DFT results

SiCl$_{2}$I$_{2}$ adsorbed at the Si-terminated (011) face of MnP-structured RhSi, with axes b < a < c
functional: optB88-vdW//rev-vdW-DF2
remark: the same calculation in rev-vdW-DF2 missed its lab check on binding energies
adsorption Gibbs free energy ΔG$_{ads}$(T, p) at T = 200 °C and p = 10 Pa, harmonic approximation: 0.36 eV
adsorption Gibbs free energy ΔG$_{ads}$(T, p) at T = 300 °C and p = 10 Pa, harmonic approximation: 0.61 eV
adsorption Gibbs free energy ΔG$_{ads}$(T, p) at T = 400 °C and p = 10 Pa, harmonic approximation: 0.87 eV

TaCl$_{5}$ adsorbate on an ε-TaN(10$\bar{1}$1) slab with N termination
functional: r²SCAN+rVV10//rev-vdW-DF2
remark: the same calculation in rev-vdW-DF2 missed its lab check on binding energies
adsorption Gibbs free energy ΔG$_{ads}$(T, p) at T = 200 °C and p = 10 Pa, harmonic approximation: -3.17 eV
adsorption Gibbs free energy ΔG$_{ads}$(T, p) at T = 300 °C and p = 10 Pa, harmonic approximation: -2.89 eV
adsorption Gibbs free energy ΔG$_{ads}$(T, p) at T = 400 °C and p = 10 Pa, harmonic approximation: -2.62 eV

CO adsorbed on the Si-terminated Mo$_{5}$Si$_{3}$(110) surface
functional: rev-vdW-DF2
remark: this method missed its lab check on binding energies
adsorption Gibbs free energy ΔG$_{ads}$(T, p) at T = 200 °C and p = 10 Pa, harmonic approximation: -0.48 eV
adsorption Gibbs free energy ΔG$_{ads}$(T, p) at T = 300 °C and p = 10 Pa, harmonic approximation: -0.25 eV
adsorption Gibbs free energy ΔG$_{ads}$(T, p) at T = 400 °C and p = 10 Pa, harmonic approximation: -0.03 eV

IrF$_{6}$/IrSi(011), Si-terminated, axes b < a < c
functional: RPBE//rev-vdW-DF2
remark: the same calculation in rev-vdW-DF2 missed its lab check on binding energies
adsorption Gibbs free energy ΔG$_{ads}$(T, p) at T = 200 °C and p = 10 Pa, harmonic approximation: -2.21 eV
adsorption Gibbs free energy ΔG$_{ads}$(T, p) at T = 300 °C and p = 10 Pa, harmonic approximation: -1.97 eV
adsorption Gibbs free energy ΔG$_{ads}$(T, p) at T = 400 °C and p = 10 Pa, harmonic approximation: -1.73 eV

SiCl$_{3}$CH$_{3}$/Ni(111) adsorption system
functional: rev-vdW-DF2
remark: this method missed its lab check on binding energies
adsorption Gibbs free energy ΔG$_{ads}$(T, p) at T = 200 °C and p = 10 Pa, harmonic approximation: 0.72 eV
adsorption Gibbs free energy ΔG$_{ads}$(T, p) at T = 300 °C and p = 10 Pa, harmonic approximation: 0.95 eV
adsorption Gibbs free energy ΔG$_{ads}$(T, p) at T = 400 °C and p = 10 Pa, harmonic approximation: 1.18 eV

CH$_{3}$Cl adsorbed on the Si-terminated NbSi$_{2}$(10$\bar{1}$2) surface
functional: r²SCAN+rVV10//rev-vdW-DF2
remark: the same calculation in rev-vdW-DF2 missed its lab check on binding energies
adsorption Gibbs free energy ΔG$_{ads}$(T, p) at T = 200 °C and p = 10 Pa, harmonic approximation: 0.65 eV
adsorption Gibbs free energy ΔG$_{ads}$(T, p) at T = 300 °C and p = 10 Pa, harmonic approximation: 0.87 eV
adsorption Gibbs free energy ΔG$_{ads}$(T, p) at T = 400 °C and p = 10 Pa, harmonic approximation: 1.08 eV

NO adsorbed on N/Ti-terminated TiN(100)
functional: RPBE//rev-vdW-DF2
remark: the same calculation in rev-vdW-DF2 missed its lab check on binding energies
adsorption Gibbs free energy ΔG$_{ads}$(T, p) at T = 200 °C and p = 10 Pa, harmonic approximation: 0.00 eV
adsorption Gibbs free energy ΔG$_{ads}$(T, p) at T = 300 °C and p = 10 Pa, harmonic approximation: 0.25 eV
adsorption Gibbs free energy ΔG$_{ads}$(T, p) at T = 400 °C and p = 10 Pa, harmonic approximation: 0.51 eV

CH3CH(CH3)NCH2 adsorbed on Si-terminated CoSi2(111)
functional: r²SCAN+rVV10//rev-vdW-DF2
remark: the same calculation in rev-vdW-DF2 missed its lab check on binding energies
adsorption Gibbs free energy ΔG$_{ads}$(T, p) at T = 200 °C and p = 10 Pa, harmonic approximation: -0.33 eV
adsorption Gibbs free energy ΔG$_{ads}$(T, p) at T = 300 °C and p = 10 Pa, harmonic approximation: -0.04 eV
adsorption Gibbs free energy ΔG$_{ads}$(T, p) at T = 400 °C and p = 10 Pa, harmonic approximation: 0.25 eV

AlH(CH3)I adsorbed on Al-terminated Al3Ti(110)
functional: r²SCAN+rVV10//rev-vdW-DF2
remark: the same calculation in rev-vdW-DF2 missed its lab check on binding energies
adsorption Gibbs free energy ΔG$_{ads}$(T, p) at T = 200 °C and p = 10 Pa, harmonic approximation: -0.75 eV
adsorption Gibbs free energy ΔG$_{ads}$(T, p) at T = 300 °C and p = 10 Pa, harmonic approximation: -0.48 eV
adsorption Gibbs free energy ΔG$_{ads}$(T, p) at T = 400 °C and p = 10 Pa, harmonic approximation: -0.21 eV

CH$_{3}$C(CH$_{3}$)NH adsorbed on the Si-terminated Mo$_{3}$Si(110) surface
functional: optB88-vdW//rev-vdW-DF2
remark: the same calculation in rev-vdW-DF2 missed its lab check on binding energies
adsorption Gibbs free energy ΔG$_{ads}$(T, p) at T = 200 °C and p = 10 Pa, harmonic approximation: 0.06 eV
adsorption Gibbs free energy ΔG$_{ads}$(T, p) at T = 300 °C and p = 10 Pa, harmonic approximation: 0.35 eV
adsorption Gibbs free energy ΔG$_{ads}$(T, p) at T = 400 °C and p = 10 Pa, harmonic approximation: 0.64 eV

HI/Ir(111) adsorption system
functional: optB88-vdW//rev-vdW-DF2
remark: the same calculation in rev-vdW-DF2 missed its lab check on binding energies; some starts fell apart, so it may be short-lived
adsorption Gibbs free energy ΔG$_{ads}$(T, p) at T = 200 °C and p = 10 Pa, harmonic approximation: 0.35 eV
adsorption Gibbs free energy ΔG$_{ads}$(T, p) at T = 300 °C and p = 10 Pa, harmonic approximation: 0.56 eV
adsorption Gibbs free energy ΔG$_{ads}$(T, p) at T = 400 °C and p = 10 Pa, harmonic approximation: 0.77 eV

Hacac adsorbed on Ni/Si-terminated NiSi(111), Hacac: acetylacetone (enol)
functional: optB88-vdW//rev-vdW-DF2
remark: the same calculation in rev-vdW-DF2 missed its lab check on binding energies
adsorption Gibbs free energy ΔG$_{ads}$(T, p) at T = 200 °C and p = 10 Pa, harmonic approximation: -0.18 eV
adsorption Gibbs free energy ΔG$_{ads}$(T, p) at T = 300 °C and p = 10 Pa, harmonic approximation: 0.14 eV
adsorption Gibbs free energy ΔG$_{ads}$(T, p) at T = 400 °C and p = 10 Pa, harmonic approximation: 0.45 eV

atomic F adsorbed on Rh(211)
functional: r²SCAN+rVV10//rev-vdW-DF2
remark: the same calculation in rev-vdW-DF2 missed its lab check on binding energies; the slab's lower magnetic state isn't used
adsorption Gibbs free energy ΔG$_{ads}$(T, p) at T = 200 °C and p = 10 Pa, harmonic approximation: -3.25 eV
adsorption Gibbs free energy ΔG$_{ads}$(T, p) at T = 300 °C and p = 10 Pa, harmonic approximation: -3.04 eV
adsorption Gibbs free energy ΔG$_{ads}$(T, p) at T = 400 °C and p = 10 Pa, harmonic approximation: -2.84 eV

(CH$_{3}$)$_{3}$CNH$_{2}$(ads) on hex. MoSi$_{2}$(10$\bar{1}$1) (Si-term.)
functional: optB88-vdW//rev-vdW-DF2
remark: the same calculation in rev-vdW-DF2 missed its lab check on binding energies
adsorption Gibbs free energy ΔG$_{ads}$(T, p) at T = 200 °C and p = 10 Pa, harmonic approximation: 0.10 eV
adsorption Gibbs free energy ΔG$_{ads}$(T, p) at T = 300 °C and p = 10 Pa, harmonic approximation: 0.37 eV
adsorption Gibbs free energy ΔG$_{ads}$(T, p) at T = 400 °C and p = 10 Pa, harmonic approximation: 0.63 eV

surface species SiI$_{3}$OCH(CH$_{2}$N(CH$_{3}$)$_{2}$)(CH$_{3}$) on Si-terminated NiSi$_{2}$(111)
functional: rev-vdW-DF2
remark: this method missed its lab check on binding energies
adsorption Gibbs free energy ΔG$_{ads}$(T, p) at T = 200 °C and p = 10 Pa, harmonic approximation: 0.26 eV
adsorption Gibbs free energy ΔG$_{ads}$(T, p) at T = 300 °C and p = 10 Pa, harmonic approximation: 0.58 eV
adsorption Gibbs free energy ΔG$_{ads}$(T, p) at T = 400 °C and p = 10 Pa, harmonic approximation: 0.90 eV

CH3CH2CHCH2 adsorbed on Ru(10-15)
functional: rev-vdW-DF2
remark: this method missed its lab check on binding energies
adsorption Gibbs free energy ΔG$_{ads}$(T, p) at T = 200 °C and p = 10 Pa, harmonic approximation: -0.69 eV
adsorption Gibbs free energy ΔG$_{ads}$(T, p) at T = 300 °C and p = 10 Pa, harmonic approximation: -0.42 eV
adsorption Gibbs free energy ΔG$_{ads}$(T, p) at T = 400 °C and p = 10 Pa, harmonic approximation: -0.14 eV

CH$_{2}$CHCCH/Mo(110) adsorption system
functional: r²SCAN+rVV10//rev-vdW-DF2
remark: the same calculation in rev-vdW-DF2 missed its lab check on binding energies
adsorption Gibbs free energy ΔG$_{ads}$(T, p) at T = 200 °C and p = 10 Pa, harmonic approximation: -3.93 eV
adsorption Gibbs free energy ΔG$_{ads}$(T, p) at T = 300 °C and p = 10 Pa, harmonic approximation: -3.62 eV
adsorption Gibbs free energy ΔG$_{ads}$(T, p) at T = 400 °C and p = 10 Pa, harmonic approximation: -3.32 eV

HI on tetragonal WSi$_{2}$(112) with Si termination
functional: r²SCAN+rVV10//rev-vdW-DF2
remark: the same calculation in rev-vdW-DF2 missed its lab check on binding energies; some starts fell apart, so it may be short-lived
adsorption Gibbs free energy ΔG$_{ads}$(T, p) at T = 200 °C and p = 10 Pa, harmonic approximation: 0.70 eV
adsorption Gibbs free energy ΔG$_{ads}$(T, p) at T = 300 °C and p = 10 Pa, harmonic approximation: 0.91 eV
adsorption Gibbs free energy ΔG$_{ads}$(T, p) at T = 400 °C and p = 10 Pa, harmonic approximation: 1.13 eV

ZrI4 adsorbed on Si-terminated ZrSi2(021) (axes c < a < b)
functional: r²SCAN+rVV10//rev-vdW-DF2
remark: the same calculation in rev-vdW-DF2 missed its lab check on binding energies; some starts fell apart, so it may be short-lived
adsorption Gibbs free energy ΔG$_{ads}$(T, p) at T = 200 °C and p = 10 Pa, harmonic approximation: -0.95 eV
adsorption Gibbs free energy ΔG$_{ads}$(T, p) at T = 300 °C and p = 10 Pa, harmonic approximation: -0.67 eV
adsorption Gibbs free energy ΔG$_{ads}$(T, p) at T = 400 °C and p = 10 Pa, harmonic approximation: -0.40 eV

adsorbed SiCl$_{3}$OCH(CH$_{3}$)$_{2}$ on Si-terminated C54-TiSi$_{2}$(111)
functional: rev-vdW-DF2
remark: this method missed its lab check on binding energies
adsorption Gibbs free energy ΔG$_{ads}$(T, p) at T = 200 °C and p = 10 Pa, harmonic approximation: 0.76 eV
adsorption Gibbs free energy ΔG$_{ads}$(T, p) at T = 300 °C and p = 10 Pa, harmonic approximation: 1.02 eV
adsorption Gibbs free energy ΔG$_{ads}$(T, p) at T = 400 °C and p = 10 Pa, harmonic approximation: 1.29 eV

PF3 adsorbed on Al/Ir-terminated IrAl(110)
functional: r²SCAN+rVV10//rev-vdW-DF2
remark: the same calculation in rev-vdW-DF2 missed its lab check on binding energies
adsorption Gibbs free energy ΔG$_{ads}$(T, p) at T = 200 °C and p = 10 Pa, harmonic approximation: -1.17 eV
adsorption Gibbs free energy ΔG$_{ads}$(T, p) at T = 300 °C and p = 10 Pa, harmonic approximation: -0.92 eV
adsorption Gibbs free energy ΔG$_{ads}$(T, p) at T = 400 °C and p = 10 Pa, harmonic approximation: -0.67 eV

Mo$_{2}$N(001) slab (β phase, Mo/N termination) with MoOBr$_{2}$ adsorbed
functional: RPBE//rev-vdW-DF2
remark: the same calculation in rev-vdW-DF2 missed its lab check on binding energies; some starts fell apart, so it may be short-lived
adsorption Gibbs free energy ΔG$_{ads}$(T, p) at T = 200 °C and p = 10 Pa, harmonic approximation: -1.58 eV
adsorption Gibbs free energy ΔG$_{ads}$(T, p) at T = 300 °C and p = 10 Pa, harmonic approximation: -1.28 eV
adsorption Gibbs free energy ΔG$_{ads}$(T, p) at T = 400 °C and p = 10 Pa, harmonic approximation: -0.98 eV

Al(C2H5)2(dmap) adsorbed on Al/Ni-terminated NiAl(110), dmap: 1-dimethylamino-2-propoxide
functional: rev-vdW-DF2
remark: this method missed its lab check on binding energies
adsorption Gibbs free energy ΔG$_{ads}$(T, p) at T = 200 °C and p = 10 Pa, harmonic approximation: -0.21 eV
adsorption Gibbs free energy ΔG$_{ads}$(T, p) at T = 300 °C and p = 10 Pa, harmonic approximation: 0.09 eV
adsorption Gibbs free energy ΔG$_{ads}$(T, p) at T = 400 °C and p = 10 Pa, harmonic approximation: 0.40 eV

O$_{3}$/Pt(111) adsorption system
functional: r²SCAN+rVV10//rev-vdW-DF2
remark: the same calculation in rev-vdW-DF2 missed its lab check on binding energies
adsorption Gibbs free energy ΔG$_{ads}$(T, p) at T = 200 °C and p = 10 Pa, harmonic approximation: -1.04 eV
adsorption Gibbs free energy ΔG$_{ads}$(T, p) at T = 300 °C and p = 10 Pa, harmonic approximation: -0.80 eV
adsorption Gibbs free energy ΔG$_{ads}$(T, p) at T = 400 °C and p = 10 Pa, harmonic approximation: -0.55 eV

Al(CH3CH(CH2)CH3)3 adsorbed on Al-terminated RuAl(100)
functional: rev-vdW-DF2
remark: this method missed its lab check on binding energies
adsorption Gibbs free energy ΔG$_{ads}$(T, p) at T = 200 °C and p = 10 Pa, harmonic approximation: -0.02 eV
adsorption Gibbs free energy ΔG$_{ads}$(T, p) at T = 300 °C and p = 10 Pa, harmonic approximation: 0.29 eV
adsorption Gibbs free energy ΔG$_{ads}$(T, p) at T = 400 °C and p = 10 Pa, harmonic approximation: 0.60 eV

NiCp2 adsorbed on Ni-terminated δ-Ni2Si(100) (axes b < a < c)
functional: rev-vdW-DF2
remark: this method missed its lab check on binding energies
adsorption Gibbs free energy ΔG$_{ads}$(T, p) at T = 200 °C and p = 10 Pa, harmonic approximation: -0.35 eV
adsorption Gibbs free energy ΔG$_{ads}$(T, p) at T = 300 °C and p = 10 Pa, harmonic approximation: -0.07 eV
adsorption Gibbs free energy ΔG$_{ads}$(T, p) at T = 400 °C and p = 10 Pa, harmonic approximation: 0.21 eV

Hf(N(CH$_{3}$)$_{2}$)4 adsorbed on Hf/N-terminated HfN(100)
functional: rev-vdW-DF2
remark: this method missed its lab check on binding energies; the program warned about an electronic state
adsorption Gibbs free energy ΔG$_{ads}$(T, p) at T = 200 °C and p = 10 Pa, harmonic approximation: -1.27 eV
adsorption Gibbs free energy ΔG$_{ads}$(T, p) at T = 300 °C and p = 10 Pa, harmonic approximation: -0.89 eV
adsorption Gibbs free energy ΔG$_{ads}$(T, p) at T = 400 °C and p = 10 Pa, harmonic approximation: -0.50 eV

HMe-amd adsorbed on Cu(111), HMe-amd: N,N'-dimethylacetamidine
functional: rev-vdW-DF2
remark: this method missed its lab check on binding energies
adsorption Gibbs free energy ΔG$_{ads}$(T, p) at T = 200 °C and p = 10 Pa, harmonic approximation: 0.33 eV
adsorption Gibbs free energy ΔG$_{ads}$(T, p) at T = 300 °C and p = 10 Pa, harmonic approximation: 0.60 eV
adsorption Gibbs free energy ΔG$_{ads}$(T, p) at T = 400 °C and p = 10 Pa, harmonic approximation: 0.86 eV

CpH adsorbed on Al/Co-terminated CoAl(110)
functional: RPBE//rev-vdW-DF2
remark: the same calculation in rev-vdW-DF2 missed its lab check on binding energies
adsorption Gibbs free energy ΔG$_{ads}$(T, p) at T = 200 °C and p = 10 Pa, harmonic approximation: 0.69 eV
adsorption Gibbs free energy ΔG$_{ads}$(T, p) at T = 300 °C and p = 10 Pa, harmonic approximation: 0.97 eV
adsorption Gibbs free energy ΔG$_{ads}$(T, p) at T = 400 °C and p = 10 Pa, harmonic approximation: 1.25 eV

AlH$_{2}$(N(CH$_{3}$)$_{2}$)/Al$_{3}$Ta(110) (Al-terminated)
functional: optB88-vdW//rev-vdW-DF2
remark: the same calculation in rev-vdW-DF2 missed its lab check on binding energies
adsorption Gibbs free energy ΔG$_{ads}$(T, p) at T = 200 °C and p = 10 Pa, harmonic approximation: -1.02 eV
adsorption Gibbs free energy ΔG$_{ads}$(T, p) at T = 300 °C and p = 10 Pa, harmonic approximation: -0.74 eV
adsorption Gibbs free energy ΔG$_{ads}$(T, p) at T = 400 °C and p = 10 Pa, harmonic approximation: -0.46 eV

CH3CH2CH2CH3 adsorbed on Co/Si-terminated CoSi(100)
functional: r²SCAN+rVV10//rev-vdW-DF2
remark: the same calculation in rev-vdW-DF2 missed its lab check on binding energies; the slab's lower magnetic state isn't used
adsorption Gibbs free energy ΔG$_{ads}$(T, p) at T = 200 °C and p = 10 Pa, harmonic approximation: 0.50 eV
adsorption Gibbs free energy ΔG$_{ads}$(T, p) at T = 300 °C and p = 10 Pa, harmonic approximation: 0.73 eV
adsorption Gibbs free energy ΔG$_{ads}$(T, p) at T = 400 °C and p = 10 Pa, harmonic approximation: 0.96 eV

SiFI₃ adspecies on the Si termination of TaSi₂(101̄2)
functional: rev-vdW-DF2
remark: this method missed its lab check on binding energies
adsorption Gibbs free energy ΔG$_{ads}$(T, p) at T = 200 °C and p = 10 Pa, harmonic approximation: 0.70 eV
adsorption Gibbs free energy ΔG$_{ads}$(T, p) at T = 300 °C and p = 10 Pa, harmonic approximation: 0.97 eV
adsorption Gibbs free energy ΔG$_{ads}$(T, p) at T = 400 °C and p = 10 Pa, harmonic approximation: 1.23 eV